Simulation summary

With EAM (force field), we obtain for C14 TaCo2 (space group P63/mmc) (+1.2% biaxial strain in the (10-10) plane) a strain-induced change in total energy of 3.309 meV atom⁻¹ and a direction-averaged in-plane stress σip (positive for tension) of 3.342 GPa.
Calculations on ordered In0.4Ga0.6As0.6Sb0.4 (space group R3m, rhombohedral) (+1.5% uniaxial strain along [0001], other dimensions held) with r2SCAN yield a strain-induced change in total energy of 2.143 meV atom⁻¹ and a stress along the uniaxial loading direction (positive for tension) of 1.716 GPa.
With r2SCAN, we obtain for In3PAsSb (space group Pm) (-2% biaxial strain in the (001) plane) a strain-induced change in total energy of 8.914 meV atom⁻¹ and a direction-averaged in-plane stress σip (positive for tension) of -2.452 GPa.
Calculations on nickel trialuminide (NiAl3) (space group Pmmm, orthorhombic) (+1.6% biaxial strain in the (001) plane) with LDA (remark: doubtful) yield a strain-induced change in total energy of 2.248 meV atom⁻¹.
Calculations on In2Sn7 (space group P-31m, trigonal) (+1% biaxial strain in the (0001) plane, other dimensions held) with PET-OMAD-S (machine-learned potential) yield a strain-induced change in total energy of 1.778 meV atom⁻¹ and a direction-averaged in-plane stress σip (positive for tension) of 1.061 GPa.
With SevenNet-l3i5 (machine-learned potential), we obtain for MnSn2 (space group I4/mcm) (+1.6% uniaxial strain along [001]) a strain-induced change in total energy of 1.624 meV atom⁻¹ and a stress along the uniaxial loading direction (positive for tension) of 1.561 GPa.
Calculations on MgPbSnTe3 (space group P3m1, trigonal) (-1.5% uniaxial strain along [0001]) with LDA yield a strain-induced change in total energy of 0.991 meV atom⁻¹ and a stress along the uniaxial loading direction (positive for tension) of -0.625 GPa.
With rev-vdW-DF2, we obtain for GeSb2S4 (space group R3m, rhombohedral) (+0.8% biaxial strain in the (0001) plane) a strain-induced change in total energy of 0.769 meV atom⁻¹ and a direction-averaged in-plane stress σip (positive for tension) of 0.749 GPa.
With GFN1-xTB (tight binding), we obtain for InGa5P6 (space group Pmm2, orthorhombic) (+2.25% shear strain between [100] and [010]) a strain-induced change in total energy of 0.925 meV atom⁻¹ and a shear stress σs of 0.582 GPa.
With PBEsol, we obtain for Hf2MoCo6Al3 (space group P4/mmm, tetragonal) (+3.6% biaxial strain in the (001) plane, other dimensions held) (remark: doubtful) a strain-induced change in total energy of 38.30 meV atom⁻¹.
With MEAM (force field), we obtain for Ti2Ni3 (space group Cmcm, orthorhombic) (+3% uniaxial strain along [100]) (remark: doubtful: it relaxed to a cell whose proportions differ from the given one's by over 8%) a strain-induced change in total energy of 2.016 meV atom⁻¹ and a stress along the uniaxial loading direction (positive for tension) of 1.525 GPa.
With MACE-MPA-0 (machine-learned potential), we obtain for Ge2Bi2Te5 (space group Cm, monoclinic) (+1.6% biaxial strain in the (100) plane, other dimensions held) a strain-induced change in total energy of 3.776 meV atom⁻¹ and a direction-averaged in-plane stress σip (positive for tension) of 1.076 GPa.
Calculations on AgAlSiTe4 (space group I-4, tetragonal) (+2.4% uniaxial strain along [001], other dimensions held) with PET-OMAD-S (machine-learned potential) yield a strain-induced change in total energy of 2.872 meV atom⁻¹ and a stress along the uniaxial loading direction (positive for tension) of 1.242 GPa.
Calculations on V3Ru2 (space group P4/mmm) (+1% biaxial strain in the (110) plane) with PBEsol (remark: doubtful) yield a strain-induced change in total energy of 3.270 meV atom⁻¹.
Calculations on Au2InBi2 (space group P21/m, monoclinic) (-1.6% biaxial strain in the (100) plane) with SevenNet-0 (machine-learned potential) (remark: doubtful: it relaxed to a cell whose proportions differ from the given one's by over 8%) yield a strain-induced change in total energy of 1.556 meV atom⁻¹ and a direction-averaged in-plane stress σip (positive for tension) of -0.573 GPa.
Calculations on Mg2BeZn2Te5 (space group I-4m2) (-1.6% uniaxial strain along [110]) with MS0 yield a strain-induced change in total energy of 0.671 meV atom⁻¹ and a stress along the uniaxial loading direction (positive for tension) of -0.583 GPa.
Calculations on Co3Ga2In2 (space group R-3m) (+1.5% biaxial strain in the (10-10) plane) with PET-OMat-S (machine-learned potential) yield a strain-induced change in total energy of 3.929 meV atom⁻¹ and a direction-averaged in-plane stress σip (positive for tension) of 2.711 GPa.
With PET-OMat-S (machine-learned potential), we obtain for Co4Ni (space group Immm, orthorhombic) (+2% biaxial strain in the (100) plane) a strain-induced change in total energy of 10.22 meV atom⁻¹ and a direction-averaged in-plane stress σip (positive for tension) of 7.391 GPa.
Calculations on cesium hexafluorobromate (CsBrF6) (space group R-3m, rhombohedral) (+1.5% uniaxial strain along [0001]) with PBEsol yield a strain-induced change in total energy of 0.158 meV atom⁻¹ and a stress along the uniaxial loading direction (positive for tension) of 0.190 GPa.
Calculations on ordered Mo0.75W0.25Te2 (space group Imm2, orthorhombic) (-0.75% biaxial strain in the (010) plane) with r²SCAN+rVV10 yield a strain-induced change in total energy of 1.531 meV atom⁻¹ and a direction-averaged in-plane stress σip (positive for tension) of -1.194 GPa.
Calculations on MgHfPtZn (space group P42/mmc, tetragonal) (+3.6% biaxial strain in the (001) plane) with HSEsol+SOC (remark: doubtful) yield a strain-induced change in total energy of 29.57 meV atom⁻¹.
With mBEEF, we obtain for In6N4PAs (space group P3m1) (+1% biaxial strain in the (0001) plane) (remark: doubtful) a strain-induced change in total energy of 1.531 meV atom⁻¹.
With r2SCAN, we obtain for ordered HfSn0.5Ge0.5O4 (space group I-4m2, tetragonal) (+1.5% shear strain between [110] and [001]) a strain-induced change in total energy of 0.615 meV atom⁻¹ and a shear stress σs of 1.025 GPa.
Calculations on MgMnRu2 (space group R-3m) (+1.5% biaxial strain in the (0001) plane) with SevenNet-0 (machine-learned potential) yield a strain-induced change in total energy of 2.608 meV atom⁻¹ and a direction-averaged in-plane stress σip (positive for tension) of 2.225 GPa.